Task: estimate the r2SCAN meta-GGA result for Ge at the (21-31) twin boundary in hcp Ru (most stable site, one solute atom per 0.93 nm²).
Answer: nearest Ru neighbour distance from the Ge solute 2.40 Å, Ge solute charge from Bader analysis 0.19 e and Voronoi polyhedral volume of the Ge solute atom 14.1 Å3